Calculated properties

Y2Cr3Sn5 intermetallic (P4/mmm) was studied in r²SCAN (remark: the magnetic order is undecided), where its magnetic moment equals 0.49 μB/atom. LaMnRhO4 (Pnma) was studied in r2SCAN+U, where its magnetic moment equals 0.00 μB/atom. AlSn2Bi intermetallic (P3m1) was studied in r2SCAN+rVV10, where its magnetic moment equals 0.00 μB/atom. TlZr2O2 (I4/mmm) was studied in r²SCAN, where its magnetic moment equals 0.00 μB/atom. praseodymium copper oxide (PrCuO3) (Imma) was studied in r2SCAN+U (remark: 4f moments left out), where its magnetic moment equals 0.00 μB/atom. Within r2SCAN+rVV10, Nb2OTe2 (P4/mmm) is found to have a magnetic moment of 0.00 μB/atom. BaMgWO5 (P-1) was studied in r²SCAN, where its magnetic moment equals 0.00 μB/atom. barium lutetium selenide (BaLu2Se4) (Pnma) was studied in r²SCAN, where its magnetic moment equals 0.00 μB/atom.